{"compound": "SrIrSbO6", "space_group": "P-31c", "method": "r²SCAN", "mean atomic volume [Å³ per atom]": 14}